Simulation summary

## rhombohedral CGeSi8 (space group R3m), (11-20) surface plane, 5.6 Å film
optB88-vdW results
remark: doubtful: it includes the strain energy of another functional's geometry
surface energy γ: 1.24 J m-2